Calculated properties

With PBEsol, we obtain for polar orthorhombic (Pca2_1) ZrO2, La on 6.25% of cation sites, Sc on 6.25% of cation sites, compensating O vacancies on 3.12% of O sites (cell and ions relaxed to zero stress, single Zr28La2Sc2O62 SQS cell) (remark: not checked against measurements; a more distorted form of the stress-free polar phase is lower) a mean optical dielectric constant of 5.39.
Calculations on the tetragonal P42/nmc phase of Hf0.5Zr0.5O2 with Gd (6.25% of cation sites) and Si (3.12% of cation sites), charge-balanced by vacancies on 1.56% of the O sublattice (cell and ions relaxed to zero stress, single Zr15Hf14Gd2SiO63 SQS cell) with PBEsol (remark: not checked against measurements) yield a mean optical dielectric constant of 5.26.
Calculations on P42/nmc tetragonal ZrO2 containing 6.25% magnesium and 6.25% molybdenum on the metal sites (cell and ions relaxed to zero stress, single Zr28Mg2Mo2O64 SQS cell) with PBEsol (remark: not checked against measurements; the tetragonal cell is distorted, and is tetragonal only on average; the cell is held, and may deform if free) yield a mean optical dielectric constant of 5.58.
Calculations on tetragonal (P42/nmc) HfO2 with Mg on 3.12% of the cation sites, compensating vacancies on 1.56% of the O sites and uncompensated vacancies on 1.56% of the O sites (stress-free, one quasi-random Hf31MgO62 cell) with r2SCAN (remark: not checked against measurements; the tetragonal cell is distorted, and is tetragonal only on average; the cell is held, and may deform if free; the atoms moved further after the cell was relaxed, which leaves some stress) yield a mean optical dielectric constant of 4.79.
With PBEsol, we obtain for P21/c HfO2 co-doped with 6.25% Y and 3.12% Ce on the cation sublattice, charge-compensated by vacancies on 1.56% of O sites (cell and ions relaxed to zero stress, single Hf29Y2CeO63 SQS cell) (remark: not checked against measurements) a mean optical dielectric constant of 4.99.
Calculations on polar orthorhombic (Pca21) Hf0.5Zr0.5O2 with Y on 6.25% of the cation sites and H on 3.12% of the anion sites (cell and ions relaxed to zero stress, single Hf15Zr15Y2O62H2 SQS cell) with r2SCAN (remark: not checked against measurements) yield a mean optical dielectric constant of 4.83.
Calculations on monoclinic P21/c Hf0.5Zr0.5O2 co-doped with Ca (3.12%) and Ta (6.25%) on the cation sublattice (cell and ions relaxed to zero stress, single Zr15Hf14Ta2CaO64 SQS cell) with LDA (remark: not checked against measurements) yield a mean optical dielectric constant of 5.18.
With r²SCAN+rVV10, we obtain for monoclinic P21/c HfO2 co-doped with Ba (6.25%) and Nb (12.5%) on the cation sublattice (cell and ions relaxed to zero stress, single Hf26Nb4Ba2O64 SQS cell) (remark: not checked against measurements) a mean optical dielectric constant of 4.79.
With PBEsol, we obtain for polar orthorhombic (Pca21) HfO2 with Sc on 12.5% of the cation sites and W on 6.25% of the cation sites (cell and ions relaxed to zero stress, single Hf26Sc4W2O64 SQS cell) (remark: not checked against measurements) a mean optical dielectric constant of 5.31.
Calculations on monoclinic (P21/c) Hf0.5Zr0.5O2 with Sc on 12.5% of the cation sites and W on 6.25% of the cation sites (stress-free, one quasi-random Hf13Zr13Sc4W2O64 cell) with r²SCAN+rVV10 (remark: not checked against measurements) yield a mean optical dielectric constant of 4.87.
With HSE06, we obtain for tetragonal (P42/nmc) Hf0.5Zr0.5O2 with Al on 12.5% of the cation sites and Mo on 6.25% of the cation sites (stress-free, one quasi-random Hf13Zr13Al4Mo2O64 cell) (remark: not checked against measurements; the tetragonal cell is distorted, and is tetragonal only on average) a mean optical dielectric constant of 4.50.
Calculations on monoclinic P21/c HfO2 co-doped with Al (6.25%) and Mo (3.12%) on the cation sublattice (cell and ions relaxed to zero stress, single Hf29Al2MoO64 SQS cell) with LDA (remark: not checked against measurements) yield a mean optical dielectric constant of 5.08.
Calculations on t-HfO2:Sc (P42/nmc) with 12.5% Sc on the cation sublattice and 3.12% charge-compensating V_O on the O sublattice (film constrained in plane to the (001) net of the polar phase, biaxially strained by 0%, own lowest-energy orientation, alloy modeled by one Hf28Sc4O62 SQS) with PBEsol (remark: not checked against measurements; the tetragonal cell is distorted, and is tetragonal only on average) yield a mean optical dielectric constant of 5.05.
With r2SCAN, we obtain for tetragonal (P42/nmc) HfO2 with Ba on 6.25% of the cation sites and compensating vacancies on 3.12% of the O sites (clamped to the polar phase's (111) plane at +2% biaxial strain, in its own lowest orientation, one quasi-random Hf30Ba2O62 cell) (remark: not checked against measurements; the tetragonal cell is distorted, and is tetragonal only on average) a mean optical dielectric constant of 4.60.
With PBEsol, we obtain for monoclinic P21/c HfO2 co-doped with Sr (3.12%) and Nb (6.25%) on the cation sublattice (cell and ions relaxed to zero stress, single Hf29Nb2SrO64 SQS cell) (remark: not checked against measurements) a mean optical dielectric constant of 5.07.
Calculations on tetragonal (P42/nmc) Hf0.5Zr0.5O2 with Gd on 12.5% of the cation sites and F on 6.25% of the anion sites (stress-free, one quasi-random Hf14Zr14Gd4O60F4 cell) with r2SCAN (remark: not checked against measurements; the tetragonal cell is distorted, and is tetragonal only on average) yield a mean optical dielectric constant of 4.70.